crystal; symmetry; system; method; remark; result
cluster of 5 Ni atoms on Ag(111); -; unreacted with the surface; r2SCAN+rVV10; this method missed its lab check; energy of the heaped or upright form less the flat-lying form -0.29 eV
the gas-phase dissociation WF2Cl⁻ → WF2⁻ + Cl; -; -; ωB97M-V//ωB97X-D3(BJ); "not checked against measurements; a ground state's spin is unsure"; fragmentation energy at 0 K 4.22 eV
CaF2; Fm-3m; Hf on Ca's site; r2SCAN with HSE06 band edges; -; "zero-phonon line energy E_ZPL for capture of a hole by the defect with charge +1 6.98 eV; relaxation energy for hole capture in charge state +1 1.64 eV; mean phonon energy ħω for hole capture at q = +1 55 meV; Huang–Rhys factor (lower bound) for hole capture in the +1 charge state 29.6; classical hole capture barrier from the configuration coordinate diagram (initial charge +1) 4.35 eV; full width at half maximum of the emission band at 300 K for hole capture at charge +1 0.80 eV"
clean tungsten (110) surface; -; "reaction Hf(NMe2)4 → C8H23HfN4* + H* (by C-H scission; Hf(NMe2)4 = tetrakis(dimethylamido)hafnium) at a full inhibitor layer of ethanol (bound by EtOH → C2H5O* + ½ H2; 6.7 per nm²), 1.48 nm² cell, gas at 10 Pa"; transition-state theory on optB88-vdW//r2SCAN+rVV10; "not checked against measurements; a product has no bond to the surface, and might desorb; an unconfirmed saddle; assumes that the H is carried off; its electronic state is in doubt; the inhibitors move aside, over an unknown barrier; with estimated vibrations"; "log10 of the net rate per site in s⁻¹ at 150 °C, for this reaction in the absence of competing ones -22.8; log10 of the net rate per site in s⁻¹ at 250 °C, for this reaction in the absence of competing ones -19.7; log10 of the net rate per site in s⁻¹ at 350 °C, for this reaction in the absence of competing ones -17.6"
elementary step H₂O* → OH* + H* at the Al/Rh-terminated (110) surface of RhAl; -; -; harmonic transition-state theory on r2SCAN+rVV10//rev-vdW-DF2; the same calculation in rev-vdW-DF2 missed its lab check on barriers; "lg(k_fwd/s⁻¹) at 200 °C 8.0; lg(k_fwd/s⁻¹) at 300 °C 8.7; lg(k_fwd/s⁻¹) at 400 °C 9.2; log10 of the reverse rate constant in s⁻¹ at 300 °C, per site at unit coverages 1.8; log10 of the reactive sticking coefficient at 300 °C -1.6"
Pt₃NaB; No. 191; r2SCAN structure; r2SCAN + spin-orbit coupling + Boltzmann transport with a constant relaxation time; "the same calculation in r2SCAN missed its lab check on Hall coefficients for a constant mean free path; a component's sign depends on the scattering that is assumed"; "ordinary RH at 295 K (H ∥ a, low-field limit, negative if electron-like) -0.420 ×10⁻¹⁰ m³/C; ordinary weak-field Hall coefficient at 295 K with the field along the c axis (negative for electron-like carriers) -1.44 ×10⁻¹⁰ m³/C; orientationally averaged weak-field ordinary Hall coefficient at 295 K -0.759 ×10⁻¹⁰ m³/C"
alpha-quartz SiO2; P3221; interstitial Cu, net spin 1 μB at charge +2 and 0 μB at charge +1, in a metastable form at charge +1; DFT-r2SCAN; -; "ΔQ (+2/+1) 3.88 amu^½ Å; largest atomic displacement between the +2 and +1 charge states 0.41 Å"
hydroxylated m-HfO₂(1̄11) with terminal and bridging OH coverages of 2.3 and 2.3 nm⁻²; -; "surface Hf atom (bonded to 6 O, and to N of the adsorbate; 1.9 Å below the adsorbate-free surface's top heavy atom) beside intact adsorbed aniline, coverage 0.76 per nm²"; HSE06 ΔSCF on r2SCAN+rVV10 geometries; "its lab check passed, but had no case like this; less sure for a transition metal in a compound"; Hf 4f7/2 binding energy shift relative to the substrate peak -0.30 eV
Au; Fm-3m; in shear on (110) along [001], other stresses relaxed; DFT-PBEsol; "the same calculation in r2SCAN missed its lab check; in r2SCAN an instability sets in before the peak"; theoretical shear strength at the first true-stress peak 3.42 GPa
tantalum–tungsten neutral-atom pair in isolation; -; lowest electronic state found, relative to the separate atoms; scalar-relativistic ωB97M-V; "not checked against measurements; lacks spin-orbit coupling, which matters here"; "interaction energy at a separation of 1.8 Å 0.076 eV; interaction energy at a separation of 2 Å -2.232 eV"
a-InGaZnO₄ (low density, 4.75 g/cc); -; "O atom (bonded to 1 In, 1 Ga and 2 Zn; 3.35 Å from the defect) at an O vacancy (charge 0; the missing O was bonded to 2 In and 1 Zn; nearest metals In at 1.8 Å, Zn at 2.2 Å, In at 2.5 Å, Ga at 3.3 Å and In at 3.6 Å)"; DFT-r2SCAN; "such values missed their lab check; a learned potential made the glass; includes a lasting rearrangement of the glass"; "oxygen-17 quadrupolar coupling C_Q 2.14 MHz; EFG asymmetry parameter η 0.86"
bare TiN(100); -; "reaction RuO4 → RuO3* + O* at a full inhibitor layer of N,N-dimethylaniline (bound by PhNMe2 → C8H10N* + ½ H2; 2.2 per nm²), less one molecule per cell,, 1.78 nm² cell, gas at 10 Pa"; transition-state theory on optB88-vdW//r2SCAN+rVV10; "not checked against measurements; from a constrained structure, not a true saddle; its electronic state is in doubt; other bonds change too; with estimated vibrations"; base-10 logarithm of the reverse rate coefficient in s⁻¹ at 250 °C 7.2
complexation reaction [BF₃(H₂O)] + F⁻ ⇌ [BF₄]⁻ + H₂O in aqueous solution; -; -; r2SCAN-D4/SMD//B3LYP-D4 with 12 explicit outer waters; "the same calculation in ωB97M-V/SMD missed its lab check; the method's mean absolute error on like measurements is 1.9 log units"; log10 of the stability constant at 25 °C 2.2
the gas-phase dissociative electron attachment e⁻ + W(NH2) → W⁻ + NH2; -; -; PBE0-D3(BJ)//ωB97X-D3(BJ); "not checked against measurements; a ground state's spin is unsure"; Eth (thermochemical, 0 K) 2.70 eV
the reaction Ru(EtCp)(dmpd)* → Ru(CH3C(CH)CHC(CH2)CH3)(EtCp)* + H* on Ru(0001) precovered with 3.8 NH per nm²; -; 1.59 nm² cell, dmpd: 2,4-dimethylpentadienyl; rev-vdW-DF2; "this method missed its lab check on clean surfaces' barriers; any barrier to entering the layer is left out"; energy of the activated complex relative to the reactant in the gas phase -0.25 eV
rutile GeO2; P42/mnm; vacancy on O's site, charge +2; DFT-HSE06; "a lower structure may have been missed; this charge state may not be the stable one"; "distance of the 2 nearest-neighbour Ge atoms from the vacant lattice site 2.11 Å; distance of the 3rd closest germanium atom from the vacancy center 2.15 Å; shortest vacancy–O distance 2.25 Å"
gaseous Co(CO)2; -; name: dicarbonylcobalt; ωB97X-D3(BJ); -; "Co Hirshfeld charge -0.01 e; Hirshfeld fragment charge of each CO ligand 0.00 e; Co Hirshfeld spin population 1.11; ρ_spin per CO ligand (Hirshfeld) -0.06"
hydroxylated m-ZrO₂(1̄11) with 4.5 bridging OH groups per nm²; -; reaction OH* + MeSO3H → O3SMe* + H2O (surface group's replacement), 1.33 nm² cell; ωB97M-V//r2SCAN+rVV10; "not checked against measurements; the product isn't quite the equation's"; "reaction energy after desorption of the gaseous product, relative to the separated reactants -1.89 eV; reaction energy from separated reactants to adsorbed products, before desorption -2.05 eV; energy cost of desorbing the gaseous product from the surface 0.16 eV"
amorphous In-Ga-Zn oxide (In:Ga:Zn = 3:2:1); -; "O atom (bonded to 2 In and 1 Zn; 2.62 Å from the defect) at interstitial H (charge -1; as H on metal; nearest metals In at 1.9 Å, In at 1.9 Å, Zn at 2.7 Å, In at 3.2 Å and In at 3.3 Å)"; HSE06 on r2SCAN geometries; "such values missed their lab check; a learned potential made the glass; usually not the lowest form at this charge"; oxygen-17 quadrupolar coupling C_Q 3.49 MHz
formation of the SnH₂F⁺/H⁻ ion pair in electron collisions with free SnH₃F molecules; -; -; ωB97M-V//ωB97X-D3(BJ); not checked against measurements; Eth (thermochemical, 0 K) 10.45 eV
SiMe3F adsorbed on bare Si(100), with buckled dimers (p(2×2)); -; coverage 0.85 per nm², intact; r2SCAN+rVV10; at best metastable, as a reacted form is lower in r2SCAN+rVV10; "E_def(surface) 0.11 eV; molecular deformation energy on adsorption 0.15 eV; ΔE_int of the deformed adsorbate and slab -0.92 eV; change in nonlocal dispersion energy on adsorption -0.28 eV"
w-AlN(0001) capacitor (Cu(111) electrodes, shorted, V = 0); -; 8 cation planes thick, fcc Cu strained to fit the film, abrupt single-domain model; HSE06 band edges on the r2SCAN+rVV10 line-up; this method missed its lab check; "conduction-band offset from the electrode Fermi level (P away from the interface) 3.29 eV; EC − EF at the interface that the polarisation points towards 2.89 eV; hole barrier height for polarization directed away from the interface 2.38 eV; hole barrier Φh at the interface with positive bound polarization charge 2.77 eV"
gaseous Rh(allyl)3⁺; -; doublet, cation of: tris(allyl)rhodium; ωB97X-D3(BJ); -; "distance from the Rh centre to the nearest ligand C atom 2.165 Å; longest Rh(center)–C(ligand) distance 2.325 Å; smallest allyl-Rh-allyl angle 107 degrees; largest allyl-Rh-allyl angle 129 degrees"
electron-impact ion-pair formation from gas-phase Co(SiCl₃)(CO)₃ producing Co(SiCl₃)(CO)₂⁻ and CO⁺; -; -; B2GP-PLYP-D3(BJ)//ωB97X-D3(BJ); "not checked against measurements; the double hybrid and the other functionals disagree; spin-contaminated"; Eth (thermochemical, 0 K) 14.59 eV
gaseous CrF; -; -; PBE0-D3(BJ); -; "μ 4.02 D; ε_HOMO -5.83 eV; theoretical ε_LUMO − ε_HOMO 3.58 eV; zero-point vibrational correction 3.9 kJ mol⁻¹; S°(298 K) 239 J/(mol K); harmonic IR peak position of the most intense band 660 cm-1"
amorphous mixed oxide of indium, gallium and zinc in the atomic proportions 2:3:1; -; "Zn atom (bonded to 4 O; 1.46 Å from the defect) at an O vacancy holding one H (charge -1; as H on metal; the missing O was bonded to 1 In, 2 Ga and 1 Zn; nearest metals Zn at 1.5 Å, Ga at 1.8 Å, Ga at 2.1 Å, Zn at 2.6 Å and In at 3.6 Å)"; HSE06 on r2SCAN geometries; "such values missed their lab check; a learned potential made the glass; metals trap two of the electrons, and in HSE06 such forms are almost never as stable as charge +1"; ⁶⁷Zn NMR quadrupolar coupling parameter C_Q 6.9 MHz
hydrogenated amorphous SiCN with 39 atomic percent hydrogen (simulated as Si₃₆N₂₂C₂₈H₅₄); -; reaction Si-C + HF → Si-F + H-C of one molecule with one Si-C bond, at one 1.89 Å bond picked as typical, with the attacked Si bonded to 3 N and 1 C, and the leaving C to 2 H and 2 Si at angles of 107°, 110° and 115° to the bond; r2SCAN+rVV10; "barely checked against measurements; the glass is a bond-switching model; probably about 0.2 eV too low, to judge by coupled cluster on molecules"; "TS energy (relative to the isolated molecule and bare glass) 1.69 eV; E_act with respect to the molecule's most favorable state next to the bond 2.10 eV"
polar Pca2₁ phase of Hf₀.₅Zr₀.₅O₂ with 6.25 cat.% Ti; -; (001) film at +2% biaxial strain, one quasi-random Hf15Zr15Ti2O64 cell, uniform polarization reversal with the polar and spacer layers swapping roles; DFT-PBEsol; "the same calculation in r2SCAN+rVV10 missed its lab check; real films switch at far lower fields"; "theoretical intrinsic coercivity from the steepest slope of the polarization-reversal path, forward 29.3 MV/cm; intrinsic coercive field from the maximum slope of the switching path, backward 32.1 MV/cm"
ZB gallium monoarsenide; -; gold on the gallium site (AuGa), charge -2; DFT-r2SCAN; -; "d_Au–As (4 nearest As) 2.49 Å; Au–As bond-stretching force constant (4 nearest As neighbours) 5.1 eV/Å²"
Sb on Sn's site beside a vacancy of S in free-standing monolayer 1T-SnS2; -; -; r2SCAN+rVV10; such values missed their lab check; "(2+/1+) double donor level above the valence band -0.36 eV; (2+/1+) double donor level below the conduction band 2.31 eV; (+2/+1) charge transition level relative to the vacuum level -7.47 eV; (1+/0) donor level above the valence band 1.45 eV; (1+/0) donor level below the conduction band 0.51 eV; (+1/0) charge transition level relative to the vacuum level -5.67 eV"
outward diffusion of N at the Si-terminated NiSi2(111) surface; -; 2.0 N atoms/nm², from its most stable site 2.58 to 5.16 Å deep to that up to 2.58 Å deep; RPBE on rescaled rev-vdW-DF2 geometries; "not checked against measurements; a whole plane shifted sideways, so it may depend on the slab's size; a lower minimum on the inner side makes the barrier from there higher"; ZPE-uncorrected overall barrier 0.39 eV
reaction MoO2(acac)2* + O* → MoO2(CH3C(O)CHC(CH2)O)(acac)* + OH* on Mo(321); -; acac: acetylacetonate; harmonic transition-state theory on RPBE//rev-vdW-DF2; the barrier may be far too high, as the path may not begin at the reactant's lowest pose; "log10 k_fwd (s⁻¹ per site, unit coverages) at 200 °C -6.7; log10 k_fwd (s⁻¹ per site, unit coverages) at 300 °C -3.3; log10 k_fwd (s⁻¹ per site, unit coverages) at 400 °C -0.9; log10 of the reverse rate constant in s⁻¹ at 300 °C, per site at unit coverages -4.4"